Q: What does BLYP give for the (100) surface of Y2RhSi2 (space group P4/mbm) (13.0 Å film)?
A: The work function is 2.70 eV.

Task: estimate the LDA result for aluminum-site zinc (next to 12 Al) in Al7 Ni1 (space group Fm-3m) (on 1 of 28 sublattice sites) (remark: doubtful: it includes the strain energy of another functional's geometry).
Answer: substitution energy 0.20 eV

Task: estimate the r²SCAN+rVV10 result for aluminum-site cobalt in Al1 Ni2 O4 (space group I41/amd) (on 1 of 4 sublattice sites).
Answer: density of states within about 0.4 eV of the Fermi level 0.413 states/eV per atom, spin polarisation near the Fermi level 88.96 %, net spin moment of the cell 14 μB and largest spin moment on one atom 2.239 μB

Q: What does MACE-MPA-0 (machine-learned potential) give for the Ag2 Au1 In2 Pd2 (1 0 0) surface (space group C2/m) (film 9.1 angstroms in thickness)?
A: The surface energy is 0.80 J/m².

Q: What does HSE06 give for the neutral arsenic vacancy (site 5 of 5) in As5 Ga1 In7 Sb3 (space group Pm) (periodic cell with 32 atoms)?
A: The calculated gap between filled and empty levels is 0.000 eV.

Task: estimate the PBEsol result for arsenic-site sulfur (next to 3 Al and 1 In) in Al3 As7 In4 (space group Imm2) (on 1 of 14 sublattice sites).
Answer: calculated gap between filled and empty levels 0.000 eV

Task: estimate the HSE06 result for a (010) film of In5P4Sb (about 11 Å thick ({110} on the underlying cubic axes), with As for the outermost P).
Answer: calculated band gap 1.00 eV

Task: estimate the r²SCAN result for carbon-site germanium in monoclinic silver(I) carbonate (on 1 of 6 sublattice sites).
Answer: lattice constant a 3.188 Å, lattice constant b 9.890 Å, lattice constant c 4.901 Å, mean distance from the doped site to its 3 nearest neighbours 1.727 Å and change in volume per atom 2.809 %

Task: estimate the TASK result for a sheet of Hf1 S6 Sn1 Ti1 (space group Cm) (3-layer stack) (remark: doubtful).
Answer: ionization potential 6.90 eV

Task: estimate the HSE06 result for Mg2Pt5Sb (space group Pbam).
Answer: density of states within about 0.4 eV of the Fermi level 0.290 states/eV per atom

Q: What does PBEsol give for the Cu4 Mo1 Pt5 (1 1 0) surface (space group P4/mmm) (film 7.8 angstroms in thickness)?
A: The calculated band gap is 0.00 eV.

Q: What does LDA give for Fe substituting for Si in high-pressure clinoenstatite (MgSiO3) (space group C2/c) (8.33% Fe)?
A: The calculated gap between filled and empty levels is 0.575 eV.